- NbW3Se8 in Pmm2, No. 25: r2SCAN+D3(BJ) longest distance from Se to its first shell of neighbours 2.587 Å
- cobalt(II) selenide (CoSe) in Cmcm, No. 63, (001)-plane biaxial strain: +1%: PBE longest distance from Se to its first shell of neighbours 2.487 Å, strain normal to the (001) plane -0.621 %
- kieserite-type MgH2SeO5, +1.5% [010] uniaxial strain: PBE longest distance from Se to its first shell of neighbours 1.685 Å, mean transverse strain -0.448 %
- HgSnSeTe in Ima2, No. 46, under 1.5 GPa pressure: PBE longest distance from Se to its first shell of neighbours 2.978 Å, change in volume -7.273 %
- Ge3SeTe2 in C2/m, No. 12, under 3 GPa pressure: r2SCAN longest distance from Se to its first shell of neighbours 2.817 Å, change in volume -4.762 %
- CaMnSSe in Cm, No. 8, -0.8% [100] uniaxial strain: PBEsol longest distance from Se to its first shell of neighbours 2.893 Å, mean transverse strain 0.248 %
- BaCoOSe in Cmcm, +1.2% biaxial strain in the (001) plane: PBEsol longest distance from Se to its first shell of neighbours 2.419 Å, strain normal to the (001) plane -0.331 %
- ordered Hf0.5Zr0.5Se2 in C2/m, No. 12, -3% [100] uniaxial strain: PBE+D3(BJ) longest distance from Se to its first shell of neighbours 2.683 Å, mean transverse strain 0.676 %
- W4S7Se in Pm, +0.5% uniaxial strain along [010]: PBE+D3(BJ) longest distance from Se to its first shell of neighbours 2.529 Å, mean transverse strain -0.085 %
- Mo4S2Se3Te3 in Pm, +0.75% uniaxial strain along [100]: PBE+D3(BJ) longest distance from Se to its first shell of neighbours 2.643 Å, mean transverse strain -0.229 %
- BeZnSeTe in Pmm2, No. 25: PBE+D3(BJ) longest distance from Se to its first shell of neighbours 2.431 Å
- NbW2MoSe8 in Pmm2, No. 25, -1.5% [001] uniaxial strain: PBE+D3(BJ) longest distance from Se to its first shell of neighbours 2.572 Å, mean transverse strain 0.283 %
- TaSnSe4 in P2/m, No. 10, +3% [001] uniaxial strain: PBE+D3(BJ) longest distance from Se to its first shell of neighbours 2.845 Å, mean transverse strain -0.930 %
- Sn6S5Se in Amm2: PBEsol longest distance from Se to its first shell of neighbours 2.948 Å
- CrNbS2Se2 in P2/m, No. 10, -2.4% [010] uniaxial strain: rev-vdW-DF2 longest distance from Se to its first shell of neighbours 2.591 Å, mean transverse strain 0.590 %
- TaW2ReSe8 in Pmm2, +1.6% uniaxial strain along [001]: PBE+D3(BJ) longest distance from Se to its first shell of neighbours 2.578 Å, mean transverse strain -0.274 %